RPBE//r2SCAN+rVV10 run on amorphous SiO2 with 4.1 OH per nm², reaction (O)2SiHCl* + H2O → (O)2SiH(OH)* + HCl (co-reactant's ligand exchange; following O-H* + SiHCl3 → O-SiHCl2* + HCl and then O-H* + O-SiHCl2* → (O)2SiHCl* + HCl; the grafted Si is bonded to two O of the surface), 1.45 nm² cell (remark: r2SCAN+rVV10 missed its lab check on barriers; one patch of a glass that a learned potential made; the saddle may be that of another motion) finished: activation barrier (largest rise from a minimum to a saddle) = 1.05 eV, transition-state energy (relative to the separated reactants) = 0.76 eV, reverse barrier (largest rise from a minimum to a saddle) = 0.81 eV